Calculated properties

The complex formed by arsenic-site oxygen and arsenic-site nitrogen in zinc-blende GaAs (F-43m) (charge 0, spin 1/2, about Cs symmetry, nucleus: As with 4 Ga at 2.44 to 2.55 Å, 2.55 Å from the atom with the most spin, mean of 2 alike) was studied in DD-PBE0 on HSE06 geometries (remark: this charge is never the stable one), where its ⁷⁵As NQCC equals 29.4 MHz and its integrated spin magnetization in the atom's Voronoi volume equals 0.071 electrons. O vacancy with added N near the amorphous HfO2/amorphous In2O3 interface (distance from interface 1 into the amorphous HfO2: 2.0 Å) was studied in HISS (remark: one site in one model; shallow levels aren't counted; the passivant doesn't stay bonded at the defect; the defect moves or rebonds away from this site; includes a wider rearrangement of the stack; a more oxidized form may be more stable), where its stable charge state at the a-In2O3 VBM equals 5 e and its q at EF = E_CBM of amorphous In2O3 equals -1 e.